Simulation summary

LiPd$_2$Sc (Fm$\bar{3}$m, #225) was studied in PET-MAD-S 1.6 (machine-learned potential), where its volume equals 15.8 Å³/atom.